Computed values

[DFT-r2SCAN] Hf3CdB4 (P-6m2): K_0 = 171 GPa
[DFT-r2SCAN] Y7B3 (yttrium boride) (P21/m, No. 11): E_f = -0.3 eV atom⁻¹
[DFT-r2SCAN] intermetallic Ti2Mn3Fe (P63/mmc, No. 194): elastic shear modulus = 90 GPa, modulus of elasticity = 216 GPa
[DFT-r2SCAN] intermetallic Ti2CoPd5 (Cmcm, No. 63): density = 9.92 g/cm³, atomisation energy per atom = 4.85 eV atom⁻¹, density of states at the Fermi level = 0.485 per eV per atom
[PBEsol+DMFT at 600 K with a fixed double counting] Ba8Cu3Nb5O24 (barium copper niobium oxide) (Amm2, No. 38), double counting: fixed, bands: pbesol, kelvin: 600: magnetic-ion share of the DMFT DOS at the gap edge where that share is smaller (0 if gapless or if a wide band sets the gap) = 0.00 %
[derived from diffusion Monte Carlo on cohesion (with LDA's fixed nodes) and from the RPA on formation and cohesion (on r2SCAN's orbitals)] Mg2SeBr2 (R-3m, No. 166): RPA underbinding in the cohesive energy = 0.20 eV atom⁻¹
[DFT-r2SCAN] intermetallic Ti4Mn2InSn (P-4m2, No. 115): largest atom-resolved magnetic moment = 3.52 μ_B, net magnetization = 0.07 T, Fermi-level spin polarization magnitude = 75 %
[DFT-r2SCAN] CrNb11N6 (Cm): elastic shear modulus = 128 GPa, modulus of elasticity = 328 GPa
[DFT-r2SCAN] TiCrMnC (titanium chromium manganese carbide) (P4/nmm, No. 129): elastic shear modulus = 119 GPa, modulus of elasticity = 260 GPa
[r2SCAN+rVV10] HgGa2S2 (mercury gallium sulfide) (P3m1, No. 156): E_f = -0.4 eV atom⁻¹
[DFT-r2SCAN] Mo2B2O9 (C2, No. 5): elastic shear modulus = 23 GPa, modulus of elasticity = 55 GPa
[r2SCAN+rVV10] Mn2VTe5 (manganese vanadium telluride) (Cc, No. 9): E_f = -0.5 eV atom⁻¹